| formula | symmetry | case | method | remark | result |
|---|---|---|---|---|---|
| β-Ga2O3 | - | Co-for-Ga substitution, charge -1, spin 3/2, on the Ga site with 6 O at a mean 2.00 Å, about Cs symmetry, nucleus: O with 2 Ga at 1.80 to 1.89 Å and 1 Co at 2.05 Å, 2.05 Å from the atom with the most spin, mean of 2 alike | r2SCAN on HSE06 geometries | in a test radical the isotropic part was over 25% off the all-electron value | isotropic ¹⁷O hyperfine coupling a -16.3 MHz; axial ¹⁷O hyperfine coupling b (A∥ = a + 2b) -2.91 MHz |
| amorphous InGaZnO4 | - | Ga atom (bonded to 4 O; 3.15 Å from the defect) at interstitial H (charge +1; as a hydroxyl; nearest metals Zn at 2.5 Å, Zn at 2.5 Å, In at 2.6 Å, Zn at 2.7 Å and Ga at 3.1 Å) | HSE06 on r2SCAN geometries | such values missed their lab check; a learned potential made the glass; includes a lasting rearrangement of the glass | quadrupole coupling C_Q of ⁷¹Ga 19.0 MHz |
| t-phase (P42/nmc) HfO2 with Al and Ti dopants on 12.5% and 6.25% of the cation sites and compensating vacancies on 3.12% of the O sublattice | - | 0 GPa, Hf26Al4Ti2O62 quasirandom supercell, single configuration | r2SCAN+rVV10 | the tetragonal cell is distorted, and is tetragonal only on average | mean Born effective charge of Al 3.09 e; mean Born effective charge of Hf 5.16 e; mean Born effective charge of Ti 4.93 e; mean Born effective charge of O -2.52 e |
| ring-closed CH(SiCl)CHCHCHCH adsorbed on the silicon-terminated (111) face of NiSi2 | - | - | r2SCAN+rVV10//rev-vdW-DF2 | the same calculation in rev-vdW-DF2 missed its lab check | formation energy (against HCl(g), SiH4(g), CH4(g) and H2(g)) 4.60 eV |
| polar o-HfO2 with 3.12% of the cations replaced by Ba and 1.56% of the O sites left vacant as compensation | - | film constrained in plane to the (111) net of the polar phase, biaxially strained by -3%, own lowest-energy orientation, alloy modeled by one Hf31BaO63 SQS | r2SCAN+rVV10 | - | volume per cation site 32.20 Å³; mean in-plane stress (positive if tensile) -13.6 GPa |
| HfO4Si | I41/amd, #141 | Ti-for-Hf substitution, energetically preferred configuration in each charge state | DD-r2SCAN | the supercell may bias an open shell's anisotropy; not checked against measurements | lowest principal value of the elastic dipole (positive if it expands the crystal) (charge -2, Fermi level at the valence band top) 7.7 eV; middle principal value of the elastic dipole (positive if it expands the crystal) (charge -2, Fermi level at the valence band top) 10.0 eV; highest principal value of the elastic dipole (positive if it expands the crystal) (charge -2, Fermi level at the valence band top) 14.5 eV |
| the gas-phase dissociative electron attachment e⁻ + GaMe(NHMe) → Ga(NHMe) + CH3⁻ | - | - | r2SCAN-D4//ωB97X-D3(BJ) | not checked against measurements | thermochemical threshold energy at 0 K 1.27 eV |
| gas-phase ion-pair formation e⁻ + n-C5H12 → CH3CH2CH2CH2CH2⁺ (rearranged) + H⁻ + e⁻ | - | parent molecule: pentane | ωB97M-V//ωB97X-D3(BJ) | not checked against measurements | thermochemical threshold energy at 0 K 10.36 eV |
| the gas-phase dissociative electron attachment e⁻ + MoSF → MoF⁻ + S | - | - | CCSD(T)//ωB97X-D3(BJ) | not checked against measurements; some of this molecule's thresholds have a large triples correction; a ground state's spin is unsure | thermochemical threshold energy at 0 K 3.73 eV |
| fluorinated monoclinic ZrO2(-111), with 18.0 F per nm² | - | reaction Zr(Me2amd)* + 3 F* → Zr vacancy + ZrF3(Me2amd)(g) (Me2amd = N,N'-dimethylacetamidinate) at a top Zr atom (originally bonded to already come out onto the surface, 6.4 Å from its site, and has 6 F), in a rebuilt form of the surface, 1.33 nm² cell | RPBE//r2SCAN+rVV10 | not checked against measurements; includes a rearrangement of the surface; the surface has many rebuilt forms, and lower ones may exist; the surface is metastable, as it has a lower form | desorption energy of the etch product 0.31 eV |
| reaction TiCp(NH)Cl2* → TiCpCl2* + NH* on N/Ti-terminated TiN(100) | - | - | r2SCAN+rVV10//rev-vdW-DF2 | this method puts whole depositions too far uphill | reaction energy (each species adsorbed separately) 0.60 eV |
| the gas-phase dissociation IrH(CO)3⁻ → IrH(CO)2⁻ + CO | - | - | ωB97M-V//ωB97X-D3(BJ) | not checked against measurements | dissociation energy at 0 K 1.67 eV |